Simulation summary

Crystal & Space group & Method & Remark & Result \\
\hline
KBa2SrTi2Ta2O12 & P-4m2 & DFT (r2SCAN) & - & shear modulus 115 GPa; Young's modulus 285 GPa \\
Li2InGeO3N & Pmn2_1 & a calculation of effective masses (r2SCAN on HSE06's structure, without spin-orbit coupling) & - & vertical energy spacing from the valence band edge to the next band below 0.09 eV \\
barium diselenide (BaSe2) & C222_1 & r2SCAN+rVV10 & - & shear modulus 13 GPa; Young's modulus 34 GPa \\
Ho2Al & Pnma & DFT (r2SCAN) & - & crystal density 7.69 g/cm^3; energy relative to competing phases -20 meV/atom; total DOS at the Fermi energy 0.73 per eV per atom \\
Zr2Se2S & Fddd & DFT (r2SCAN) & - & enthalpy of formation -1.7 eV/atom \\
Dy6ReO12 & R-3 & DFT (r2SCAN) & - & atomic volume 13 Å^3/atom \\
SbS2 & P2_1/c & r2SCAN+rVV10 & without LO-TO splitting & highest phonon wavenumber at q = 0 (without LO–TO splitting) 453 1/cm \\
BaCa6Mg3Sn2Si6O24 & P-3 & r2SCAN+rVV10 & - & shear modulus 58 GPa; Young's modulus 148 GPa \\